First-principles data

Formula & Case & Theory & Remark & Infrared intensity (per cell, summed over both in-plane directions) [km/mol] \\
\hline
α-cristobalite SiO2(101) with 4.9 single silanols per nm² & band of the umbrella of CH3 bonded to C (2 modes per cell) at the reacting site after the step O-SiMe3* + AlMe2(OiPr) → O-AlMe(OiPr)* + SiMe4 (earlier: SiMe3(NMe2) binds at O-H and loses NMe2 as HNMe2), 1.6 nm² cell & GGA-PBEsol & not checked against measurements; the product may have lower forms; rough, from few k-points & 38 \\